With r²SCAN, we obtain for the barium chromium copper arsenide BaCrCuAs2 (space group I-4m2) (remark: metallic, and in good metals electrons carry most of the heat) a bulk modulus divided by modulus of rigidity of 2.02, a longitudinal wave speed cL of 4.02 km s⁻¹, a transverse sound velocity of 2.20 km s⁻¹, a Debye-averaged speed of sound of 2.45 km s⁻¹, a Debye temp. of 260 K and a theoretical minimum κL of 0.59 W/(m·K). Calculations on PrMnGeO5 (space group P-1) with r2SCAN+U yield a bulk modulus divided by modulus of rigidity of 2.19, a longitudinal wave speed cL of 6.03 km s⁻¹, a transverse sound velocity of 3.21 km s⁻¹, a Debye-averaged speed of sound of 3.59 km s⁻¹, a Debye temp. of 460 K and a theoretical minimum κL of 1.3 W/(m·K). With r²SCAN, we obtain for V3W3Al2 intermetallic (space group Pmm2) (remark: metallic, and in good metals electrons carry most of the heat) a bulk modulus divided by modulus of rigidity of 2.25, a longitudinal wave speed cL of 5.67 km s⁻¹, a transverse sound velocity of 3.00 km s⁻¹, a Debye-averaged speed of sound of 3.35 km s⁻¹, a Debye temp. of 409 K and a theoretical minimum κL of 1.1 W/(m·K). With r²SCAN, we obtain for Sr2CaMg9 (space group R-3m) (remark: metallic, and in good metals electrons carry most of the heat) a bulk modulus divided by modulus of rigidity of 1.67, a longitudinal wave speed cL of 5.09 km s⁻¹, a transverse sound velocity of 2.94 km s⁻¹, a Debye-averaged speed of sound of 3.26 km s⁻¹, a Debye temp. of 316 K and a theoretical minimum κL of 0.65 W/(m·K). Calculations on TiTaVRh intermetallic (space group P4mm) with r²SCAN (remark: metallic, and in good metals electrons carry most of the heat) yield a bulk modulus divided by modulus of rigidity of 2.32, a longitudinal wave speed cL of 5.16 km s⁻¹, a transverse sound velocity of 2.70 km s⁻¹, a Debye-averaged speed of sound of 3.02 km s⁻¹, a Debye temp. of 362 K and a theoretical minimum κL of 0.95 W/(m·K). With r²SCAN, we obtain for Zr3IrPd intermetallic (space group Cmcm) (remark: metallic, and in good metals electrons carry most of the heat) a bulk modulus divided by modulus of rigidity of 3.96, a longitudinal wave speed cL of 4.48 km s⁻¹, a transverse sound velocity of 1.95 km s⁻¹, a Debye-averaged speed of sound of 2.20 km s⁻¹, a Debye temp. of 245 K and a theoretical minimum κL of 0.65 W/(m·K). With r2SCAN+rVV10, we obtain for C8H8N6NiS2 (space group P21/c) a bulk modulus divided by modulus of rigidity of 1.88, a longitudinal wave speed cL of 3.82 km s⁻¹, a transverse sound velocity of 2.13 km s⁻¹, a Debye-averaged speed of sound of 2.37 km s⁻¹, a Debye temp. of 318 K and a theoretical minimum κL of 0.91 W/(m·K). With r²SCAN, we obtain for Sc3CuAl2 intermetallic (space group P4/mmm) (remark: metallic, and in good metals electrons carry most of the heat) a bulk modulus divided by modulus of rigidity of 1.73, a longitudinal wave speed cL of 6.35 km s⁻¹, a transverse sound velocity of 3.63 km s⁻¹, a Debye-averaged speed of sound of 4.03 km s⁻¹, a Debye temp. of 453 K and a theoretical minimum κL of 1.1 W/(m·K). With r²SCAN, we obtain for Y3Ni7Ga2 intermetallic (space group R-3m) (remark: metallic, and in good metals electrons carry most of the heat) a bulk modulus divided by modulus of rigidity of 2.14, a longitudinal wave speed cL of 5.34 km s⁻¹, a transverse sound velocity of 2.86 km s⁻¹, a Debye-averaged speed of sound of 3.20 km s⁻¹, a Debye temp. of 387 K and a theoretical minimum κL of 1.0 W/(m·K). Calculations on Ca3MgCu3 intermetallic (space group Cmcm) with r²SCAN (remark: metallic, and in good metals electrons carry most of the heat) yield a bulk modulus divided by modulus of rigidity of 2.43, a longitudinal wave speed cL of 4.33 km s⁻¹, a transverse sound velocity of 2.24 km s⁻¹, a Debye-averaged speed of sound of 2.50 km s⁻¹, a Debye temp. of 261 K and a theoretical minimum κL of 0.60 W/(m·K). Calculations on Mn4Co3Rh (space group I4/mmm) with r²SCAN (remark: metallic, and in good metals electrons carry most of the heat) yield a bulk modulus divided by modulus of rigidity of 1.90, a longitudinal wave speed cL of 6.22 km s⁻¹, a transverse sound velocity of 3.46 km s⁻¹, a Debye-averaged speed of sound of 3.85 km s⁻¹, a Debye temp. of 499 K and a theoretical minimum κL of 1.4 W/(m·K). Calculations on Y2MgRh2 intermetallic (space group Immm) with r²SCAN (remark: metallic, and in good metals electrons carry most of the heat) yield a bulk modulus divided by modulus of rigidity of 3.05, a longitudinal wave speed cL of 4.63 km s⁻¹, a transverse sound velocity of 2.21 km s⁻¹, a Debye-averaged speed of sound of 2.49 km s⁻¹, a Debye temp. of 269 K and a theoretical minimum κL of 0.67 W/(m·K).